Calculated properties

formula, space group, system, method, remark, result
baddeleyite-type hafnium oxide, -, "F interstitial neighboring a F substitutional on O, charge +1, spin 1/2, on the O site with 3 Hf at a mean 2.08 Å, about C1 symmetry, nucleus: F with 3 Hf at 2.15 to 2.43 Å and 1 F at 2.29 Å, part of the defect, 3.69 Å from the atom with the most spin", hybrid DFT (HSE06), "a lower, rearranged state exists", net spin on the atom (in its Voronoi cell) 0.000 electrons
SiI3CH3 adspecies on the Si termination of NbSi2(10-12), -, -, r²SCAN+rVV10//rev-vdW-DF2, "the same calculation in rev-vdW-DF2 missed its lab check on binding energies; an adsorbed state has a lower form, perhaps behind a barrier", harmonic free energy of adsorption at 10 Pa (200 °C) 0.58 eV; harmonic free energy of adsorption at 10 Pa (300 °C) 0.85 eV; harmonic free energy of adsorption at 10 Pa (400 °C) 1.11 eV
clean (0001) surface of Ru, -, "reaction Cl* + SiMe3* → SiMe3Cl (ligand's removal by a reducing agent's fragment; following SiMe3Cl → SiMe3* + Cl*; the grafted Si is bonded to three Ru of the surface), lateral cell area of 1.01 nm²", transition-state theory on r²SCAN+rVV10, not checked against measurements; a higher saddle may lie on the way; a lower path may exist; the products lie above the transition state, log10 of the rate constant of crossing the barrier in s⁻¹ (100 °C) -14.2; log10 of the rate constant of crossing the barrier in s⁻¹ (200 °C) -8.1; log10 of the rate constant of crossing the barrier in s⁻¹ (300 °C) -4.1; log10 of the rate constant of crossing the barrier in s⁻¹ (400 °C) -1.3
product complex of the gas-phase reaction HfCp2Cl2 + cyclo[NHSiH2NHSiH2] → Hf(cyclo[NSiH2NHSiH2])Cp2Cl + HCl, -, singlet; second reactant: a molecular model of a silazane ring of two Si; surface modeled: silicon nitride, ωB97X-D3(BJ), -, total Hirshfeld charge on the first reactant's atoms 0.14 e
oxidation by aqueous H2O2 of the Ge–H bond in SiGe modeled as a Ge(SiH3)F2–H cluster, -, "explicit solvation by 3 extra waters, 1 molar etchant, oxidation in more than one elementary step", ωB97M-V/SMD//B3LYP-D4, this method missed its lab check, "Gibbs energy of the reactant complex relative to the separated reactants (25 °C) 20.1 kJ/mol; Gibbs energy of the intermediate relative to the separated reactants (adduct, 25 °C) 45.7 kJ/mol; Gibbs energy of the product complex relative to the separated reactants (25 °C) -365.5 kJ/mol"
dissociative electron attachment to gas-phase MoOBr4 yielding O⁻ and MoBr4, -, -, ωB97M-V//ωB97X-D3(BJ), "not checked against measurements; unsure, as CCSD(T) disagrees", thermochemical threshold energy at 0 K 2.77 eV
gaseous Ta(NMe2), -, name: (dimethylamido)tantalum, r²SCAN-D4//ωB97X-D3(BJ), not checked against measurements, vertical electron affinity 0.16 eV; adiabatic electron affinity 0.21 eV; anion vertical detachment energy 0.27 eV
orthorhombic zirconium monosilicide (ZrSi), "Cmcm, orthorhombic", C interstitial, DFT (PBEsol), not checked against measurements, "formation energy relative to that of C's most stable site (extreme Zr-rich limit, where a native defect costs no energy) 2.12 eV; formation energy relative to that of C's most stable site (extreme Si-rich limit, where a native defect costs no energy) 0.00 eV; formation energy relative to that of C's most stable site (chemical potentials midway between their two extremes) 0.18 eV"